Relaxed structures from a DFT study of interstitial Cu at the P core of the 90° Shockley partial in InP (F-43m)

They can include metastable forms and reference structures, such as a clean host or a free molecule. Learned potentials proposed many of the starting structures, and made any amorphous part.

The defect in the dipole's cell (CuIn288P288, charge -3), relaxed in r2SCAN:
577
Lattice="20.4103 -20.5032 0.021 22.9027 20.5032 -0.0398 0 0 16.707" pbc="T T T"
P 21.209 -17.532 0.021
In 23.6 -16.661 0.019
P 16.249 -14.136 0.015
In 18.663 -13.273 0.015
P 11.403 -10.697 0.021
In 8.956 -6.373 0.017
P 8.865 -3.816 0.02
In 3.997 -2.985 0.022
P 39.761 -0.454 0.031
In 8.199 0.408 0.035
P 36.815 2.902 -0.021
P 29.277 2.981 -0.012
In 39.229 3.793 -0.016
P 17.435 6.437 -0.015
P 24.588 6.407 -0.02
P 31.837 6.367 0.019
In 34.278 7.208 0.001
In 27.009 7.264 -0.013
P 19.842 9.825 -0.021
P 27.049 9.826 -0.016
In 15.04 10.656 -0.002
In 22.242 10.673 -0.017
In 29.469 10.68 -0.004
P 15.008 13.193 0.028
P 22.207 13.221 -0.008
P 29.446 13.244 -0.017
In 17.397 14.048 0
In 24.603 14.091 -0.018
P 24.501 16.643 -0.013
In 19.651 17.505 0
P 37.718 -3.928 0.058
In 33.143 -2.958 0.072
P 3.618 -0.444 0.098
In 37.272 0.339 0.093
In 1.207 0.427 0.063
In 31.769 3.781 0.067
P 33.657 -0.51 0.217
In 14.533 0.592 0.192
In 12.05 0.6 1.466
P 12.757 -3.734 1.929
In 12.676 -6.316 2.027
In 29.616 -3.015 2.039
P 29.917 -0.478 2.001
P 11.413 3.042 2.013
In 6.75 3.905 2.035
In 13.776 3.947 2.038
In 9.063 7.299 2.022
P 17.61 -17.531 2.107
In 20.011 -16.666 2.11
P 19.902 -14.107 2.099
P 27.081 -14.052 2.063
In 15.002 -13.306 2.105
In 22.304 -13.251 2.094
P 15.026 -10.715 2.095
P 22.279 -10.693 2.086
P 29.456 -10.665 2.061
In 31.87 -9.867 2.064
In 10.211 -9.778 2.11
In 17.45 -9.848 2.096
In 24.678 -9.824 2.082
P 17.511 -7.278 2.098
P 24.717 -7.272 2.076
P 31.869 -7.337 2.057
P 10.235 -7.187 2.101
In 19.937 -6.423 2.088
In 27.12 -6.417 2.067
In 34.236 -6.421 2.137
P 20.084 -3.862 2.094
P 27.216 -3.868 2.056
P 5.252 -3.818 2.121
In 22.509 -2.985 2.077
In 7.668 -2.914 2.149
In 15.28 -2.944 2.055
In 36.553 -2.917 2.119
P 15.891 -0.454 2.11
P 36.041 -0.454 2.14
P 22.85 -0.438 2.085
In 18.261 0.412 2.096
In 40.936 0.42 2.084
In 25.266 0.451 2.061
P 33.003 2.842 2.144
P 4.39 2.979 2.083
P 18.49 2.968 2.07
P 25.655 2.993 2.074
In 35.53 3.638 2.088
In 20.882 3.843 2.071
In 28.11 3.843 2.087
P 35.489 6.273 2.073
P 20.994 6.4 2.067
P 28.213 6.41 2.081
P 13.831 6.48 2.065
In 30.657 7.237 2.116
In 16.238 7.269 2.07
In 23.397 7.267 2.07
P 16.245 9.809 2.076
P 23.44 9.823 2.073
P 30.697 9.823 2.086
In 18.64 10.658 2.073
In 25.846 10.695 2.072
P 18.606 13.198 2.078
P 25.827 13.253 2.074
In 20.986 14.081 2.07
In 28.239 14.126 2.076
P 20.882 16.627 2.07
In 23.258 17.501 2.067
P 22.934 20.049 2.082
P 34.196 -3.89 2.21
In 32.38 0.288 2.244
In 4.833 0.438 2.163
P 7.281 -0.373 2.265
P 12.315 -0.424 3.852
In 37.418 0.395 4.016
In 30.673 -6.569 4.145
P 30.659 -4.056 4.107
In 26.094 -2.983 4.145
In 11.653 -2.892 4.089
P 26.411 -0.437 4.149
In 28.817 0.418 4.064
P 14.907 2.97 4.112
P 7.869 3.112 4.148
In 17.297 3.823 4.148
In 10.258 3.95 4.113
P 10.252 6.492 4.113
In 34.295 7.213 4.147
P 21.223 -17.523 4.203
In 23.62 -16.663 4.196
P 16.282 -14.102 4.189
P 23.503 -14.107 4.183
In 18.694 -13.252 4.187
In 25.896 -13.247 4.17
P 11.412 -10.693 4.19
P 18.677 -10.69 4.181
P 25.856 -10.696 4.167
In 28.254 -9.86 4.155
In 13.827 -9.789 4.171
In 21.089 -9.836 4.176
P 21.141 -7.278 4.172
P 28.257 -7.323 4.154
P 13.86 -7.2 4.152
In 16.309 -6.382 4.183
In 23.547 -6.405 4.164
In 9.039 -6.241 4.192
P 23.684 -3.852 4.161
P 37.744 -3.896 4.166
P 16.424 -3.817 4.19
P 9.083 -3.635 4.205
In 3.965 -2.988 4.197
In 18.89 -2.982 4.179
P 3.583 -0.444 4.197
P 19.308 -0.446 4.241
P 39.842 -0.444 4.195
In 1.175 0.431 4.197
In 14.708 0.395 4.188
In 21.725 0.431 4.197
P 29.329 2.949 4.167
P 36.891 2.947 4.166
P 22.051 2.979 4.162
In 31.856 3.711 4.238
In 39.291 3.837 4.154
In 24.467 3.859 4.156
P 31.866 6.32 4.202
P 17.4 6.38 4.154
P 24.596 6.419 4.156
In 19.796 7.242 4.155
In 12.651 7.305 4.154
In 27.013 7.293 4.157
P 12.644 9.84 4.152
P 19.831 9.793 4.156
P 27.075 9.859 4.157
In 15.051 10.649 4.16
In 22.225 10.671 4.156
In 29.498 10.739 4.159
P 15.033 13.184 4.17
P 22.193 13.223 4.157
P 29.518 13.319 4.156
In 17.409 14.07 4.157
In 24.589 14.091 4.158
P 24.474 16.643 4.159
In 19.689 17.51 4.157
In 32.968 -3.095 4.306
In 8.384 0.6 4.391
P 32.276 -0.614 4.884
In 10.86 0.597 5.659
P 30.257 -0.619 5.91
P 36.295 -0.461 6.107
P 29.453 -10.668 6.249
In 27.127 -6.431 6.246
P 27.221 -3.88 6.237
In 29.63 -3.104 6.184
In 36.555 -3.013 6.229
In 25.32 0.456 6.248
P 11.427 3.05 6.177
P 18.459 2.968 6.247
P 25.661 3.002 6.241
In 20.863 3.834 6.243
In 35.658 3.833 6.247
In 13.815 3.869 6.217
In 28.105 3.86 6.212
P 13.827 6.425 6.227
P 20.985 6.392 6.244
P 28.213 6.423 6.24
P 35.547 6.404 6.245
In 9.062 7.291 6.215
In 16.226 7.25 6.24
In 23.388 7.262 6.239
In 30.651 7.267 6.246
P 16.243 9.794 6.242
P 23.435 9.817 6.239
P 30.694 9.844 6.246
In 18.638 10.651 6.24
In 25.842 10.685 6.243
P 18.61 13.195 6.233
P 25.818 13.242 6.241
In 20.991 14.081 6.245
In 28.228 14.108 6.237
P 20.888 16.633 6.244
P 17.615 -17.519 6.301
In 20.022 -16.663 6.297
P 19.905 -14.102 6.282
P 27.078 -14.058 6.276
In 22.309 -13.25 6.275
In 15.062 -13.236 6.273
P 15.05 -10.664 6.26
P 22.282 -10.69 6.267
In 31.86 -9.854 6.266
In 10.212 -9.769 6.269
In 17.476 -9.827 6.268
In 24.68 -9.822 6.254
P 17.531 -7.266 6.258
P 24.72 -7.269 6.254
P 31.859 -7.318 6.263
P 10.234 -7.181 6.278
In 34.261 -6.506 6.282
In 19.956 -6.414 6.261
In 12.676 -6.314 6.266
P 34.227 -3.973 6.32
P 20.105 -3.859 6.254
P 5.23 -3.844 6.271
P 12.745 -3.728 6.271
In 22.531 -2.985 6.255
In 7.635 -2.921 6.271
In 15.247 -2.924 6.302
P 7.021 -0.432 6.319
P 22.915 -0.443 6.262
In 4.657 0.43 6.316
In 18.087 0.424 6.316
In 40.953 0.439 6.28
P 33.232 2.921 6.328
P 4.375 2.986 6.276
In 6.748 3.895 6.265
In 23.266 17.514 6.253
P 22.965 20.068 6.275
P 15.632 -0.384 6.419
In 33.934 0.419 6.522
P 10.586 -0.44 8.027
In 29.113 0.44 8.148
P 26.619 -0.427 8.244
In 37.374 0.432 8.2
In 25.886 -13.195 8.349
P 25.871 -10.648 8.347
In 28.276 -9.806 8.334
P 28.308 -7.257 8.339
P 13.897 -7.243 8.333
In 23.558 -6.399 8.346
In 30.715 -6.424 8.347
P 16.485 -3.855 8.346
P 30.779 -3.868 8.326
P 37.73 -3.932 8.307
P 23.713 -3.84 8.341
In 18.93 -2.998 8.35
In 26.131 -2.96 8.327
In 11.281 -2.909 8.263
P 19.345 -0.462 8.342
P 39.765 -0.466 8.342
In 21.749 0.432 8.334
P 7.928 2.986 8.33
P 22.046 2.982 8.332
P 29.368 2.989 8.264
P 14.988 3.106 8.329
In 31.853 3.803 8.329
In 39.281 3.843 8.349
In 10.285 3.905 8.277
In 17.362 3.902 8.338
In 24.464 3.86 8.323
P 17.43 6.442 8.334
P 24.584 6.416 8.331
P 31.862 6.385 8.327
P 10.248 6.452 8.298
In 12.648 7.269 8.316
In 19.823 7.277 8.332
In 27.004 7.27 8.329
In 34.289 7.262 8.319
P 12.642 9.81 8.327
P 19.843 9.822 8.331
P 27.048 9.831 8.334
In 15.051 10.617 8.334
In 22.242 10.673 8.328
In 29.468 10.69 8.336
P 15.03 13.152 8.349
P 22.212 13.22 8.322
P 29.446 13.251 8.334
In 17.411 14.028 8.318
In 24.606 14.096 8.333
P 24.505 16.648 8.331
In 19.671 17.479 8.327
P 21.214 -17.526 8.398
In 23.606 -16.657 8.386
P 16.271 -14.096 8.374
P 23.504 -14.097 8.369
In 18.69 -13.251 8.371
P 11.409 -10.657 8.366
P 18.675 -10.686 8.363
In 13.842 -9.818 8.359
In 21.089 -9.83 8.357
P 21.145 -7.269 8.354
In 8.958 -6.37 8.371
In 16.337 -6.41 8.353
P 8.866 -3.814 8.376
In 4.002 -2.983 8.374
In 1.199 0.429 8.418
In 8.201 0.409 8.393
P 36.863 2.963 8.357
In 33.203 -3.134 8.476
P 3.61 -0.442 8.451
In 14.528 0.594 8.55
P 33.901 -0.665 8.903
In 12.048 0.599 9.823
P 35.869 -0.653 9.95
P 12.757 -3.73 10.286
P 29.988 -0.45 10.345
In 25.393 0.436 10.348
P 27.079 -14.05 10.423
P 22.281 -10.693 10.445
P 29.446 -10.662 10.423
In 31.852 -9.861 10.433
In 24.682 -9.816 10.441
P 24.733 -7.262 10.434
P 31.843 -7.325 10.439
In 19.946 -6.419 10.445
In 27.137 -6.398 10.428
In 12.676 -6.311 10.387
P 20.105 -3.857 10.446
P 27.263 -3.843 10.421
In 36.556 -3.131 10.407
In 22.535 -2.976 10.426
In 29.674 -3.001 10.431
In 15.28 -2.94 10.412
P 22.939 -0.435 10.407
In 40.893 0.428 10.423
P 4.394 2.978 10.444
P 11.412 3.041 10.368
P 18.489 2.976 10.424
P 25.679 2.989 10.391
In 28.131 3.825 10.378
In 35.46 3.76 10.4
In 6.751 3.906 10.393
In 13.774 3.944 10.394
In 20.882 3.851 10.426
P 35.472 6.349 10.405
P 20.993 6.406 10.424
P 28.224 6.397 10.402
P 13.832 6.476 10.421
In 9.06 7.301 10.381
In 16.239 7.262 10.426
In 23.397 7.271 10.424
In 30.656 7.256 10.425
P 16.244 9.8 10.431
P 23.437 9.828 10.425
P 30.695 9.836 10.422
In 18.637 10.651 10.421
In 25.847 10.693 10.426
P 18.603 13.193 10.413
P 25.824 13.252 10.428
In 20.995 14.045 10.408
In 28.237 14.123 10.431
P 20.898 16.585 10.386
In 23.26 17.497 10.41
P 22.898 20.044 10.42
P 17.585 -17.541 10.481
In 19.999 -16.673 10.488
P 19.889 -14.115 10.464
In 15.01 -13.305 10.472
In 22.296 -13.253 10.457
P 15.031 -10.715 10.456
In 10.211 -9.771 10.467
In 17.454 -9.849 10.456
P 17.519 -7.278 10.455
P 10.235 -7.182 10.458
In 34.261 -6.591 10.489
P 5.248 -3.821 10.476
In 7.665 -2.917 10.505
P 15.891 -0.451 10.465
In 4.827 0.435 10.518
In 18.259 0.419 10.452
P 32.952 2.946 10.466
P 34.237 -4.08 10.56
P 7.277 -0.375 10.619
In 32.35 0.437 10.592
P 12.314 -0.425 12.208
In 11.649 -2.893 12.445
In 35.73 0.401 12.368
P 16.197 -14.255 12.549
P 23.504 -14.104 12.54
In 18.615 -13.332 12.548
In 25.898 -13.23 12.527
P 18.646 -10.752 12.536
P 11.409 -10.691 12.548
P 25.872 -10.673 12.524
In 21.06 -9.867 12.532
In 13.825 -9.797 12.534
In 28.271 -9.81 12.515
P 21.135 -7.301 12.525
P 28.3 -7.261 12.517
P 13.86 -7.206 12.508
In 16.308 -6.386 12.537
In 23.543 -6.412 12.519
In 30.706 -6.421 12.528
P 23.698 -3.856 12.511
P 30.781 -3.874 12.53
P 37.778 -3.906 12.506
P 16.428 -3.82 12.541
In 18.895 -2.982 12.523
In 26.113 -2.975 12.511
P 39.913 -0.558 12.514
P 3.567 -0.45 12.544
P 26.461 -0.431 12.479
In 1.149 0.412 12.546
In 14.708 0.395 12.542
In 21.761 0.426 12.511
In 28.881 0.452 12.476
P 36.594 2.853 12.495
P 14.91 2.969 12.466
P 22.068 2.977 12.503
P 29.289 2.991 12.498
P 7.872 3.108 12.502
In 39.132 3.626 12.527
In 17.299 3.828 12.505
In 24.489 3.847 12.491
In 10.259 3.948 12.468
P 17.4 6.385 12.515
P 24.606 6.41 12.501
P 31.837 6.39 12.532
P 10.252 6.489 12.467
In 19.795 7.249 12.513
In 34.281 7.217 12.524
In 12.649 7.301 12.508
In 27.028 7.272 12.497
P 12.643 9.835 12.505
P 19.824 9.802 12.515
P 27.078 9.843 12.505
In 15.059 10.617 12.532
In 22.223 10.666 12.514
In 29.499 10.728 12.514
P 22.185 13.217 12.516
P 29.516 13.31 12.511
In 17.411 14.056 12.498
In 24.582 14.086 12.512
P 24.462 16.638 12.512
In 19.773 17.438 12.507
P 21.22 -17.536 12.563
In 23.615 -16.663 12.553
In 9.036 -6.246 12.55
P 9.08 -3.64 12.561
In 3.956 -2.994 12.551
In 33.182 -3.027 12.619
P 19.334 -0.447 12.577
In 31.765 3.815 12.578
P 15.045 13.143 12.559
P 33.344 -0.473 12.682
In 8.382 0.596 12.744
Cu 37.986 -0.48 13.479
In 10.859 0.595 14.013
P 11.429 3.047 14.531
P 17.568 -17.589 14.647
In 19.971 -16.692 14.637
P 19.878 -14.13 14.633
P 27.077 -14.059 14.626
In 14.993 -13.327 14.627
In 22.286 -13.264 14.624
P 15.023 -10.734 14.61
P 22.273 -10.702 14.62
P 29.449 -10.667 14.6
In 17.446 -9.867 14.618
In 10.212 -9.782 14.636
In 24.673 -9.82 14.606
In 31.851 -9.847 14.61
P 17.517 -7.298 14.607
P 24.722 -7.265 14.608
P 31.847 -7.316 14.612
P 10.233 -7.191 14.635
In 34.243 -6.498 14.65
In 19.94 -6.434 14.608
In 27.127 -6.4 14.604
In 12.673 -6.318 14.619
P 5.223 -3.851 14.625
P 20.093 -3.875 14.599
P 27.246 -3.849 14.602
P 12.745 -3.731 14.623
In 36.604 -3.099 14.636
In 22.518 -2.996 14.595
In 29.65 -2.975 14.618
In 7.629 -2.925 14.624
P 22.902 -0.454 14.594
P 29.973 -0.439 14.576
In 25.306 0.449 14.569
In 40.937 0.365 14.64
P 4.379 2.981 14.625
P 18.469 2.966 14.596
P 25.656 2.994 14.592
In 35.428 3.685 14.647
In 20.877 3.829 14.589
In 6.748 3.894 14.616
In 13.817 3.867 14.57
In 28.099 3.856 14.599
P 35.468 6.298 14.614
P 13.83 6.421 14.579
P 20.992 6.389 14.595
P 28.211 6.419 14.599
In 9.06 7.292 14.565
In 16.226 7.252 14.606
In 23.399 7.253 14.591
In 30.648 7.261 14.629
P 16.241 9.795 14.624
P 23.435 9.811 14.596
P 30.691 9.84 14.609
In 18.63 10.665 14.601
In 25.845 10.674 14.594
P 18.59 13.211 14.604
P 25.813 13.233 14.594
In 20.985 14.06 14.618
In 28.224 14.099 14.593
P 20.888 16.6 14.641
In 23.258 17.501 14.616
P 22.973 20.052 14.639
P 34.237 -3.987 14.703
In 15.248 -2.926 14.652
P 36.208 -0.616 14.718
P 7.016 -0.436 14.669
In 4.649 0.423 14.662
In 18.102 0.421 14.654
P 32.93 2.901 14.673
P 15.643 -0.386 14.767
In 32.434 0.334 14.904
P 10.585 -0.441 16.38
In 11.28 -2.911 16.614
In 28.818 0.444 16.637
In 10.286 3.905 16.629
P 10.249 6.452 16.646
P 23.5 -14.102 16.712
In 25.882 -13.201 16.698
P 18.659 -10.706 16.713
P 25.864 -10.655 16.696
In 13.831 -9.84 16.703
In 21.073 -9.845 16.707
In 28.268 -9.814 16.686
P 13.891 -7.261 16.68
P 21.127 -7.284 16.704
P 28.293 -7.271 16.689
In 16.329 -6.422 16.699
In 23.537 -6.413 16.696
In 30.696 -6.432 16.697
P 16.479 -3.865 16.695
P 23.67 -3.857 16.693
P 30.773 -3.9 16.686
In 18.924 -3.007 16.695
In 26.079 -2.975 16.679
P 19.339 -0.471 16.688
P 26.4 -0.43 16.678
In 21.741 0.427 16.673
P 7.929 2.985 16.68
P 22.049 2.976 16.684
P 14.992 3.105 16.682
In 24.469 3.849 16.685
In 17.368 3.896 16.69
In 12.651 7.269 16.663
In 19.826 7.278 16.683
P 12.645 9.807 16.664
